Simulation summary

1. monoclinic TaSnS4 [P2/m], 2D slab, 1 ML: DFT (LDA) mean density of states in a window of roughly ±0.2 eV centred on E_F 0.413 states/eV per atom
2. TiSi, (001) film, about 10 Å thick, with Al for the outermost Si: DFT (PBEsol) mean density of states in a window of roughly ±0.2 eV centred on E_F 0.783 states/eV per atom, spin polarization near the Fermi level -8.16 %, maximum local spin moment 0.454 μ_B
3. rhombohedral MnPSe3 (manganese phosphorus triselenide) [R-3], 2D slab, layer count 2: rev-vdW-DF2 (remark: not the ground state) mean density of states in a window of roughly ±0.2 eV centred on E_F 0.418 states/eV per atom, spin polarization near the Fermi level 51.09 %, maximum local spin moment 4.026 μ_B
4. CoNiSi2 [Pmc21]: DFT (PBEsol) mean density of states in a window of roughly ±0.2 eV centred on E_F 0.336 states/eV per atom
5. tetragonal NbSiAs [P4/nmm], (1 0 0)-oriented surface, thickness t = 13.9 Å: DFT (PBEsol) mean density of states in a window of roughly ±0.2 eV centred on E_F 0.378 states/eV per atom
6. hexagonal TaNbCP [P-6m2], (11-20)-oriented surface, thickness t = 6.1 Å: DFT (PBE) (remark: doubtful: the cells may differ in a second way, such as a distortion that only some of them made, so their differences needn't come from the stated change) mean density of states in a window of roughly ±0.2 eV centred on E_F 0.603 states/eV per atom
7. cubic NbNiSi [F-43m], (1 1 0)-oriented surface, thickness t = 6.0 Å: DFT (r2SCAN) mean density of states in a window of roughly ±0.2 eV centred on E_F 0.508 states/eV per atom
8. tetragonal NiCuAl2 [P4/mmm], (1 1 0)-oriented surface, thickness t = 4.1 Å: DFT (PBEsol) mean density of states in a window of roughly ±0.2 eV centred on E_F 0.360 states/eV per atom
9. cubic Rh (rhodium) [Fm-3m], (1 1 0)-oriented surface, thickness t = 5.3 Å: DFT (PBEsol) mean density of states in a window of roughly ±0.2 eV centred on E_F 2.281 states/eV per atom
10. trigonal NbTiN2 [P3m1]: DFT (r2SCAN) mean density of states in a window of roughly ±0.2 eV centred on E_F 0.686 states/eV per atom, mean Fermi velocity ⟨v_F⟩ 2.888 10⁵ m/s
11. PtSi (platinum silicide), (010) thin film, ~7 Å thick, outermost Pt replaced by Pd: DFT (PBE) mean density of states in a window of roughly ±0.2 eV centred on E_F 0.393 states/eV per atom
12. L12 TaIr3 [Pm-3m], (1 1 1)-oriented surface, thickness t = 6.8 Å: optB88-vdW mean density of states in a window of roughly ±0.2 eV centred on E_F 0.830 states/eV per atom